We ran r2SCAN on an O atom (bonded to 2 In and 1 Ga; 2.75 Å from the defect) at an O vacancy (charge 0; the missing O was bonded to 1 In and 2 Ga; nearest metals Ga at 1.8 Å, In at 1.8 Å, Ga at 2.8 Å, Ga at 3.3 Å and Zn at 3.3 Å) in amorphous 1:3:2 indium-gallium-zinc oxide (remark: such values missed their lab check; a learned potential made the glass) and found that its quadrupole coupling C_Q of ¹⁷O is 5.74 MHz and its field-gradient asymmetry η is 0.44.